{"formula": "KSbSeS(110) surface", "sg": "Cc", "xc": "r²SCAN+rVV10", "surface formation energy [J/m^2]": 0.24}
{"formula": "YSiTe3", "sg": "R-3", "xc": "r²SCAN+rVV10", "total magnetic moment per atom [Bohr magnetons per atom]": 0.00}
{"formula": "MgCd5As4", "sg": "Pbca", "xc": "r²SCAN+rVV10", "E_form [eV atom⁻¹]": -0.24}
{"formula": "Ge3Se4", "sg": "R-3m", "xc": "DFT (r2SCAN)", "majority-minus-minority spin polarisation of the current [%]": 0.00, "smallest principal plasma frequency [eV]": 2.85, "maximum plasma frequency over all directions [eV]": 3.67, "resistivity × mean free path (ρλ) [10⁻¹⁶ Ω m²]": 23.0, "ρ0λ along the optimal transport axis [10⁻¹⁶ Ω m²]": 20.5, "highest ρλ among the transport axes [10⁻¹⁶ Ω m²]": 30.6}